First-principles data

With transition-state theory on ωB97M(2)//PBE0-D3(BJ), we obtain for the gas-phase reaction AuMe3(PMe3) + NH3 → AuMe2(NH2)(PMe3) + CH4 (remark: not checked against measurements; the barrier from the reactants' complex may be much higher) a log10 of the effective first-order rate constant in s⁻¹ for 100 Pa of coreactant at 200 °C of -16.8, a log10 of the effective first-order rate constant in s⁻¹ for 100 Pa of coreactant at 300 °C of -13.3 and a log10 of the effective first-order rate constant in s⁻¹ for 100 Pa of coreactant at 400 °C of -10.9.
Calculations on an In atom (bonded to 5 O at 2.02 to 2.25 Å; 2.6 Å from the defect's centre; 1.0 Å into the amorphous InGaZnO4 from the interface) at an O vacancy with added H (charge +2; spin moment 1 μB; 1.4 Å into the amorphous InGaZnO4 from the interface) in a stack of all-amorphous SiO2-on-InGaZnO4 stack with HSE06 hybrid DFT (remark: one small model of the interface; includes a wider rearrangement of the stack; atoms move off their sites; the passivant doesn't stay bonded at the defect) yield a ground-state In partial charge from intrinsic atomic orbitals of 1.27 e.